First-principles data

r²SCAN gives VFeLaCaO6 (Pc) a bulk modulus K of 175 GPa.
r²SCAN gives Y3As2Te (P-3m1) a bulk modulus K of 75 GPa.
r²SCAN predicts that Al4Fe3Mn2 (P1) has a bulk modulus K of 118 GPa.
r²SCAN predicts that GaZn5Rh6 (C2/m) has a bulk modulus K of 199 GPa.
r2SCAN+rVV10 predicts that FeBaF4 (Cmc21) has a bulk modulus K of 62 GPa.
r²SCAN gives Zn5Te4Se (I-4) a bulk modulus K of 52 GPa.
r2SCAN+rVV10 predicts that Li2B2S5 (Cmcm) has a bulk modulus K of 23 GPa.
r²SCAN predicts that Cs2Zn3F8 (C2/m) has a bulk modulus K of 45 GPa.
r²SCAN predicts that Na2AuBi (Cmcm) has a bulk modulus K of 26 GPa.
r²SCAN predicts that TaTmSi (P4/nmm) has a bulk modulus K of 122 GPa.
r²SCAN gives Cu2BeSiTe4 (I-42m) a bulk modulus K of 59 GPa.
r²SCAN predicts that GaTi2Si3 (C2) has a bulk modulus K of 138 GPa.
r²SCAN gives Ir4Ru (I4/m) a bulk modulus K of 372 GPa.
r²SCAN predicts that FeY2C2 (Pnma) has a bulk modulus K of 108 GPa.
r²SCAN gives CdY4S2 (Cmcm) a bulk modulus K of 74 GPa.
r²SCAN predicts that Cu3Ir (Pnma) has a bulk modulus K of 203 GPa.
r2SCAN+rVV10 predicts that Cu4RbSe3 (P4/mmm) has a bulk modulus K of 49 GPa.
r²SCAN gives Pt2InGa (P21/m) a bulk modulus K of 134 GPa.
r²SCAN predicts that Ta2Fe3Ge (R-3m) has a bulk modulus K of 196 GPa.
GGA-PBEsol gives Ca7Sb3N2 (I4/mmm) a bulk modulus K of 55 GPa.
r2SCAN+rVV10 gives defect chalcopyrite Al2CdTe4 a bulk modulus K of 33 GPa.
r2SCAN+rVV10 gives AlGaP2 (P-4m2) a bulk modulus K of 91 GPa.
r²SCAN predicts that AlHf4C2 (Cmcm) has a bulk modulus K of 168 GPa.
r²SCAN predicts that GaNiTb (Pnma) has a bulk modulus K of 98 GPa.